Simulation summary

Task: estimate the harmonic phonons (r2SCAN+U, with PBEsol+U's Born charges) result for rhombohedral WSc3O6 (R-3, #148).
Answer: lowest q = 0 optical phonon wavenumber at the r2SCAN+U level (negative for an unstable mode) 124 cm^-1, r2SCAN+U maximum zone-center phonon frequency without the nonanalytic correction 690 cm^-1, r2SCAN+U frequency of the lowest cell-doubling zone-boundary phonon (imaginary modes listed as negative) 59 cm^-1, largest imaginary phonon frequency (r2SCAN+U, reported as negative, 0 if none) 0 cm^-1, highest lattice vibrational frequency from r2SCAN with a Hubbard U correction 703 cm^-1 and centroid of the r2SCAN+U phonon DOS 360 cm^-1

Q: What does r2SCAN+U, harmonic give for Sr2YMn2FeO9 (P-3c1)?
A: The lowest q = 0 optical phonon wavenumber at the r2SCAN+U level (negative for an unstable mode) is 47 cm^-1, the r2SCAN+U maximum zone-center phonon frequency without the nonanalytic correction is 712 cm^-1, the r2SCAN+U frequency of the lowest cell-doubling zone-boundary phonon (imaginary modes listed as negative) is 48 cm^-1, the largest imaginary phonon frequency (r2SCAN+U, reported as negative, 0 if none) is 0 cm^-1, the highest lattice vibrational frequency from r2SCAN with a Hubbard U correction is 728 cm^-1 and the centroid of the r2SCAN+U phonon DOS is 335 cm^-1.